Calculated properties

elementary step CH₃CH₂OH* → CH₃CHOH* + H* on CH₂CHCHCH₂-covered Ru(0001) with 2.0 preadsorbed CH₂CHCHCH₂ per nm², 1.02 nm² cell | rev-vdW-DF2 | C-H bond length in the transition state (breaking bond) 1.50 Å | imaginary frequency of the transition state (magnitude, rigid slab) 918 cm⁻¹ | net Bader charge of the adsorbate at the transition state -0.19 e | zero-point energy contribution to the forward activation barrier -0.16 eV
gaseous In(tBu)2, name: bis(tert-butyl)indium | G0W0@ωB97X-D3(BJ)//ωB97X-D3(BJ) (remark: not checked against measurements) | vertical ionization energy from occupied level 1 (counted from the HOMO, degenerate levels as one) 6.5 eV | vertical ionization energy from occupied level 2 (counted from the HOMO, degenerate levels as one) 7.5 eV | vertical ionization energy from occupied level 3 (counted from the HOMO, degenerate levels as one) 8.1 eV | vertical ionization energy from occupied level 4 (counted from the HOMO, degenerate levels as one) 10.5 eV | vertical ionization energy from occupied level 5 (counted from the HOMO, degenerate levels as one) 11.2 eV | vertical ionization energy from occupied level 6 (counted from the HOMO, degenerate levels as one) 11.6 eV